DFT results

[ωB97X-D3(BJ)] transition state of the gas-phase ligand exchange Co(acac)2 + BCl3 → Co(acac)Cl + BCl2OC(CH3)(CHC(CH3)(O)), quartet path, step 1 of 2; acac: acetylacetonate: absolute value of the imaginary frequency = 33 cm-1, Hirshfeld charge of the first reactant fragment = 0.01 e, spin density summed over the first reactant's atoms = 2.99
[ωB97X-D3(BJ)] transition state of the gas-phase oxidative addition Pt(acac)2 + N2H4 → Pt(acac)2(NH2)2, singlet path; acac: acetylacetonate (remark: spin-contaminated): absolute value of the imaginary frequency = 626 cm-1, Hirshfeld charge of the first reactant fragment = -0.04 e, magnitude of the net spin population on the first reactant's atoms = 0.31
[ωB97X-D3(BJ)] transition state of the gas-phase ligand exchange Ir(acac)(CO)2 + AlH(CH3)2 → IrH(CO)2 + Al(acac)(CH3)2, singlet path, step 1 of 2; acac: acetylacetonate: absolute value of the imaginary frequency = 60 cm-1, Hirshfeld charge of the first reactant fragment = 0.13 e
[ωB97X-D3(BJ)] gas-phase protonolysis TS for SiCl₂F₂ + HF → SiClF₃ + HCl, on the singlet potential energy surface: absolute value of the imaginary frequency = 738 cm-1, Hirshfeld charge of the first reactant fragment = -0.02 e